Calculated properties

[ωB97M-V/SMD//B3LYP-D4] first saddle point along the path for aqueous-phase Si–N cleavage by OH⁻ in a Si(NH2)3–NHSi(NH2)3 cluster representing silicon nitride, 3 further explicit waters, etchant at 1 mol/L, associative path; at this point: Si-O forms: Si-N Wiberg bond order (bond to the leaving group) = 0.74, intrinsic atomic orbital charge on the central Si = 1.71 e, intrinsic atomic orbital charge on the leaving N = -1.20 e, Si-O Wiberg bond order (forming bond) = 0.18
[ωB97M-V/SMD//B3LYP-D4] second saddle point on the pathway for aqueous-phase Si–N cleavage by HF in a Si(NHSiH3)(OH)2–NHSiH3 cluster representing silicon nitride, 3 further explicit waters, etchant at 1 mol/L, associative path; at this point: Si-N breaks: Si-N Wiberg bond order (bond to the leaving group) = 0.13, intrinsic atomic orbital charge on the central Si = 1.91 e, intrinsic atomic orbital charge on the leaving N = -0.99 e
[ωB97M-V/SMD//B3LYP-D4] fourth transition state in the aqueous cleavage of the Si-N bond of Si(NH2)2F-NHSiH3 (a cluster model of silicon nitride) by acid hydrolysis with H3O⁺, 2 further explicit waters, etchant at 1 mol/L, associative path; at this point: 2 H transfers: Si-N Wiberg bond order (bond to the leaving group) = 0.59, intrinsic atomic orbital charge on the central Si = 1.80 e, intrinsic atomic orbital charge on the leaving N = -1.12 e
[ωB97M-V/SMD//B3LYP-D4] first intermediate in the aqueous cleavage of the Si-N bond of Si(OPO(OH)2)(OH)2-NHSiH3 (a cluster model of nitride in phosphoric acid) by acid hydrolysis with H3O⁺, 3 further explicit waters, etchant at 1 mol/L, associative path; at this point: adduct: Si-N Wiberg bond order (bond to the leaving group) = 0.47, intrinsic atomic orbital charge on the central Si = 1.88 e, intrinsic atomic orbital charge on the leaving N = -0.94 e
[ωB97M-V/SMD//B3LYP-D4] second transition state in the aqueous cleavage of the Si-N bond of Si(NH2)3-NHCH3 (a cluster model of SiCN) by acid hydrolysis with H3O⁺, 3 further explicit waters, etchant at 1 mol/L, associative path; at this point: 3 H transfers: Si-N Wiberg bond order (bond to the leaving group) = 0.39, intrinsic atomic orbital charge on the central Si = 1.72 e, intrinsic atomic orbital charge on the leaving N = -0.62 e
[ωB97M-V/SMD//B3LYP-D4] first saddle point along the path for aqueous-phase Si–N cleavage by OH⁻ in a SiF3–NH2 cluster representing silicon nitride, 3 further explicit waters, etchant at 1 mol/L, associative path; at this point: Si-O forms: Si-N Wiberg bond order (bond to the leaving group) = 0.93, intrinsic atomic orbital charge on the central Si = 2.05 e, intrinsic atomic orbital charge on the leaving N = -1.09 e, Si-O Wiberg bond order (forming bond) = 0.05
[ωB97M-V/SMD//B3LYP-D4] the first transition state in the aqueous cleavage of the Si-N bond of Si(CH2SiH3)(OH)2-NHSiH3 (a cluster model of SiCN) by water (helped by H3PO4), 3 further explicit waters, etchant at 1 mol/L, associative path; at this point: Si-O forms: Si-N Wiberg bond order (bond to the leaving group) = 0.48, intrinsic atomic orbital charge on the central Si = 1.76 e, intrinsic atomic orbital charge on the leaving N = -0.93 e, Si-O Wiberg bond order (forming bond) = 0.19
[ωB97M-V/SMD//B3LYP-D4] third intermediate in the aqueous cleavage of the Si-N bond of Si(NH2)2(OH)-NHSiH3 (a cluster model of silicon nitride) by water (helped by NH4⁺), 3 further explicit waters, etchant at 1 mol/L, associative path; at this point: adduct: Si-N Wiberg bond order (bond to the leaving group) = 0.37, intrinsic atomic orbital charge on the central Si = 1.76 e, intrinsic atomic orbital charge on the leaving N = -0.93 e
[ωB97M-V/SMD//B3LYP-D4] the second transition state in the aqueous cleavage of the Si-N bond of Si(NH2)3-NHSiH3 (a cluster model of silicon nitride) by OH⁻, 3 further explicit waters, etchant at 1 mol/L, associative path; at this point: H transfer: Si-N Wiberg bond order (bond to the leaving group) = 0.43, intrinsic atomic orbital charge on the central Si = 1.70 e, intrinsic atomic orbital charge on the leaving N = -1.04 e
[ωB97M-V/SMD//B3LYP-D4] the seventh transition state in the aqueous cleavage of the Si-N bond of SiF3-NHSiH3 (a cluster model of silicon nitride) by water (helped by H2PO4⁻), 3 further explicit waters, etchant at 1 mol/L, associative path; at this point: H transfer: Si-N Wiberg bond order (bond to the leaving group) = 0.42, intrinsic atomic orbital charge on the central Si = 1.93 e, intrinsic atomic orbital charge on the leaving N = -0.93 e
[ωB97M-V/SMD//B3LYP-D4] the sixth intermediate in the aqueous cleavage of the Si-N bond of Si(NH2)2F-NHSiH3 (a cluster model of silicon nitride) by water (helped by H2SO4), 3 further explicit waters, etchant at 1 mol/L, its parts already together, associative path; at this point: adduct: Si-N Wiberg bond order (bond to the leaving group) = 0.51, intrinsic atomic orbital charge on the central Si = 1.87 e, intrinsic atomic orbital charge on the leaving N = -0.95 e, Si-O Wiberg bond order (new bond) = 0.83
[ωB97M-V/SMD//B3LYP-D4] second transition state for cleavage of the Si-N bond in the silicon nitride cluster model Si(NH2)3-NHSi(NH2)3 by aqueous HF2⁻, 3 further explicit waters, etchant at 1 mol/L, associative path; at this point: H transfer: Si-N Wiberg bond order (bond to the leaving group) = 0.57, intrinsic atomic orbital charge on the central Si = 1.77 e, intrinsic atomic orbital charge on the leaving N = -1.05 e
[ωB97M-V/SMD//B3LYP-D4] the first transition state in the aqueous cleavage of the Si-N bond of Si(NH2)2-NH in the ring Si(NH2)2NH(SiH2NH) (a cluster model of silicon nitride) by F⁻, 3 further explicit waters, etchant at 1 mol/L, associative path; at this point: Si-F forms: Si-N Wiberg bond order (bond to the leaving group) = 0.71, intrinsic atomic orbital charge on the central Si = 1.72 e, intrinsic atomic orbital charge on the leaving N = -1.21 e, Si-F Wiberg bond order (forming bond) = 0.12
[ωB97M-V/SMD//B3LYP-D4] intermediate in the aqueous cleavage of the Si-N bond of Si(NH2)3-NH2 (a cluster model of silicon nitride) by H2F3⁻, 3 further explicit waters, etchant at 1 mol/L, associative path; at this point: adduct: Si-N Wiberg bond order (bond to the leaving group) = 0.41, intrinsic atomic orbital charge on the central Si = 1.77 e, intrinsic atomic orbital charge on the leaving N = -0.78 e, Si-F Wiberg bond order (new bond) = 0.48
[ωB97M-V/SMD//B3LYP-D4] the second intermediate in the aqueous cleavage of the Si-N bond of Si(NH2)2(OH)-NHSiH3 (a cluster model of silicon nitride) by water, 3 further explicit waters, in pure water, associative path; at this point: adduct: Si-N Wiberg bond order (bond to the leaving group) = 0.75, intrinsic atomic orbital charge on the central Si = 1.77 e, intrinsic atomic orbital charge on the leaving N = -1.18 e
[ωB97M-V/SMD//B3LYP-D4] the third transition state in the aqueous cleavage of the Si-N bond of Si(NH2)3-N(SiH3)2 (a cluster model of silicon nitride) by water (helped by ethylenediamine), 3 further explicit waters, etchant at 1 mol/L, associative path; at this point: Si-N breaks: Si-N Wiberg bond order (bond to the leaving group) = 0.07, intrinsic atomic orbital charge on the central Si = 1.79 e, intrinsic atomic orbital charge on the leaving N = -1.38 e
[ωB97M-V/SMD//B3LYP-D4] fifth intermediate in the aqueous cleavage of the Si-N bond of Si(NH2)3-NHSiH3 (a cluster model of silicon nitride) by H2SO4, 3 further explicit waters, etchant at 1 mol/L, its parts already together, associative path; at this point: adduct: Si-N Wiberg bond order (bond to the leaving group) = 0.50, intrinsic atomic orbital charge on the central Si = 1.72 e, intrinsic atomic orbital charge on the leaving N = -0.96 e
[ωB97M-V/SMD//B3LYP-D4] third intermediate in the aqueous cleavage of the Si-N bond of Si(NH2)F2-N(SiH3)2 (a cluster model of silicon nitride) by HF, 3 further explicit waters, etchant at 1 mol/L, associative path; at this point: adduct: Si-N Wiberg bond order (bond to the leaving group) = 0.44, intrinsic atomic orbital charge on the central Si = 1.91 e, intrinsic atomic orbital charge on the leaving N = -1.09 e, Si-O Wiberg bond order (new bond) = 0.59
[ωB97M-V/SMD//B3LYP-D4] intermediate 1 for Si-N scission in Si(NHSiH3)(NH2)2-NHSiH3 (Si3N4 cluster model) by aqueous OH⁻, 3 further explicit waters, etchant at 1 mol/L, associative path; at this point: adduct: Si-N Wiberg bond order (bond to the leaving group) = 0.71, intrinsic atomic orbital charge on the central Si = 1.69 e, intrinsic atomic orbital charge on the leaving N = -1.17 e, Si-O Wiberg bond order (new bond) = 0.47
[ωB97M-V/SMD//B3LYP-D4] fourth intermediate in the aqueous cleavage of the Si-N bond of Si(NH2)2F-NHSiH3 (a cluster model of silicon nitride) by water (helped by NH3), 3 further explicit waters, etchant at 1 mol/L, associative path; at this point: adduct: Si-N Wiberg bond order (bond to the leaving group) = 0.43, intrinsic atomic orbital charge on the central Si = 1.79 e, intrinsic atomic orbital charge on the leaving N = -0.95 e, Si-O Wiberg bond order (new bond) = 0.87
[ωB97M-V/SMD//B3LYP-D4] third intermediate in the aqueous cleavage of the Si-N bond of Si(NHSiH3)(NH2)2-NHSiH3 (a cluster model of silicon nitride) by water, 3 further explicit waters, in pure water, associative path; at this point: adduct: Si-N Wiberg bond order (bond to the leaving group) = 0.34, intrinsic atomic orbital charge on the central Si = 1.72 e, intrinsic atomic orbital charge on the leaving N = -0.94 e, Si-O Wiberg bond order (new bond) = 0.88
[ωB97M-V/SMD//B3LYP-D4] third intermediate in the aqueous cleavage of the Si-N bond of Si(NH2)3-NHSiH3 (a cluster model of silicon nitride) by acetic acid, 3 further explicit waters, etchant at 1 mol/L, associative path; at this point: adduct: Si-N Wiberg bond order (bond to the leaving group) = 0.61, intrinsic atomic orbital charge on the central Si = 1.70 e, intrinsic atomic orbital charge on the leaving N = -1.16 e
[ωB97M-V/SMD//B3LYP-D4] first intermediate in the H2SO4-assisted hydrolysis of the Si-N bond of the silicon nitride cluster model Si(NHSiH3)2(OH)-NHSiH3 in aqueous solution, 3 further explicit waters, etchant at 1 mol/L, its parts already together, associative path; at this point: adduct: Si-N Wiberg bond order (bond to the leaving group) = 0.45, intrinsic atomic orbital charge on the central Si = 1.75 e, intrinsic atomic orbital charge on the leaving N = -0.94 e
[ωB97M-V/SMD//B3LYP-D4] second saddle point on the path by which F⁻ cleaves the Si–N bond of the SiCN model compound Si(NH2)3-NHCH3 in water, 3 further explicit waters, etchant at 1 mol/L, associative path; at this point: H transfer: Si-N Wiberg bond order (bond to the leaving group) = 0.52, intrinsic atomic orbital charge on the central Si = 1.74 e, intrinsic atomic orbital charge on the leaving N = -0.75 e